DFT results

## AuHf2 (#139), ε_biax = +1.5% in the (001) plane
revPBE results
density of states within about 0.2 eV of the Fermi energy: 0.394 states/eV per atom
mean Fermi velocity ⟨vF⟩: 4.435 10⁵ m/s
energy difference ΔE with respect to the unstrained lattice: 4.501 meV per atom
avg. in-plane stress (+ = tension): 2.309 GPa

## Ga2NbTi (#47), -2.25% biaxial strain parallel to (001), zero out-of-plane strain
GGA-PBEsol results
density of states within about 0.2 eV of the Fermi energy: 0.470 states/eV per atom
mean Fermi velocity ⟨vF⟩: 4.893 10⁵ m/s
energy difference ΔE with respect to the unstrained lattice: 18.73 meV per atom

## WTiN2 (#166)
GGA-PBE results
density of states within about 0.2 eV of the Fermi energy: 0.533 states/eV per atom
mean Fermi velocity ⟨vF⟩: 6.015 10⁵ m/s

## Sn2VS6 (#164), at p = 3 GPa
DFT-LDA results
remark: doubtful: the average over energy may be far from the value at the Fermi level itself, and can even change the other way
density of states within about 0.2 eV of the Fermi energy: 0.301 states/eV per atom

## 1T-TiSe2 (#164), at p = 3 GPa
MS2 results
density of states within about 0.2 eV of the Fermi energy: 0.252 states/eV per atom
mean Fermi velocity ⟨vF⟩: 3.763 10⁵ m/s

## SnAg6Sb (#25), ε_biax = +1% in the (001) plane
GGA-PBEsol results
density of states within about 0.2 eV of the Fermi energy: 0.242 states/eV per atom
avg. in-plane stress (+ = tension): 1.199 GPa

## TiWN (#31), with the lattice vectors of ZrTiN
LAK results
density of states within about 0.2 eV of the Fermi energy: 0.599 states/eV per atom

## Co3Ni2 (C2/m)
DFT-LDA results
density of states within about 0.2 eV of the Fermi energy: 1.008 states/eV per atom
spin polarisation near the Fermi level: -67.02 %
maximum spin magnetic moment on a single atom: 1.620 μB

## PtZnAl (F-43m)
GGA-PBE results
density of states within about 0.2 eV of the Fermi energy: 0.404 states/eV per atom
mean Fermi velocity ⟨vF⟩: 9.590 10⁵ m/s

## NiAs-type TiAs, ε_biax = +1.6% in the (0001) plane
DFT-LDA results
density of states within about 0.2 eV of the Fermi energy: 0.779 states/eV per atom
mean Fermi velocity ⟨vF⟩: 2.981 10⁵ m/s
energy difference ΔE with respect to the unstrained lattice: 4.131 meV per atom
avg. in-plane stress (+ = tension): 2.530 GPa

## MnFeGe (#194)
GGA-PBE results
density of states within about 0.2 eV of the Fermi energy: 0.756 states/eV per atom
spin polarisation near the Fermi level: -23.98 %
maximum spin magnetic moment on a single atom: 2.288 μB

## Ni6Si2Ge (#174)
GGA-PBEsol results
density of states within about 0.2 eV of the Fermi energy: 0.341 states/eV per atom